DFT results

| compound | symmetry | system | theory | remark | defect formation energy with EF halfway between the VBM and CBM [eV] | most stable charge state with the Fermi level at midgap [e] |
|---|---|---|---|---|---|---|
| YAG (YAG) | - | Liᵢ, using elemental reference phases for the atomic chemical potentials | rev-vdW-DF2 with HSE06 band edges | a lower state may be missing; not checked against measurements | 0.04 | 1 |
| stibnite Sb2S3 | Pnma | Sc on Sb's site, on the 4c site with 5 S neighbours at a mean 2.70 Å, with the pure elements as reservoirs | r2SCAN+rVV10 with HSE06 band edges | not checked against measurements | -4.11 | 0.00 |
| Ge₄S₃Se | P-1 | Al_Ge, ordered alloy, 2i site 3-fold coordinated by S, average bond length 2.44 Å, elemental reservoirs | rev-vdW-DF2 with HSE06 band edges | not checked against measurements | -0.33 | -1 |
| As2Se3 | C2/m | interstitial Mn, with the pure elements as reservoirs | rev-vdW-DF2 with HSE06 band edges | a lower state may be missing; not checked against measurements | -0.01 | 2 |
| AlGa₃P₄ | P-43m | Be_Ga, atomically ordered alloy, each species in equilibrium with its pure elemental phase | r2SCAN with HSE06 band edges | not checked against measurements | 0.32 | -1 |
| AlGaSb₂ | P-4m2 | C_Al, atomically ordered alloy, each species in equilibrium with its pure elemental phase | rev-vdW-DF2 with HSE06 band edges | not checked against measurements | 4.02 | 1 |
| HZO (HfZrO₄) | Cmmm | Ag_Hf, using elemental reference phases for the atomic chemical potentials | rev-vdW-DF2 with HSE06 band edges | not checked against measurements | 10.29 | -3 |
| Al₄AsSb₃ | P-43m | P_Sb, atomically ordered alloy, each species in equilibrium with its pure elemental phase | r2SCAN+rVV10 with HSE06 band edges | not checked against measurements | -0.71 | 0.00 |